Calculated properties

DFT (r2SCAN) gives Al1 B3 N3 P1 [Cm, no. 8] a theoretical minimum vertical band gap of 1.713 eV.

PBE+D3 predicts that SnSi [F-43m] has a theoretical minimum vertical band gap of 0.534 eV.

hybrid DFT (HSE06) predicts that a sheet of TlGaSSe has a theoretical minimum vertical band gap of 1.091 eV.

HSE06@PBE gives Ge3 O8 Si1 [C2, no. 5] ((001) plane strained biaxially by +1%) a theoretical minimum vertical band gap of 5.754 eV.